Zn3S2Se [C222], +1.2% uniaxial strain along [010] by DFT-PBE → strain energy 0.546 meV atom⁻¹, axial stress under uniaxial loading (tensile positive) 1.108 GPa
In$_2$TeS [R-3m] by DFT-PBEsol → E$_f$ -0.33 eV per atom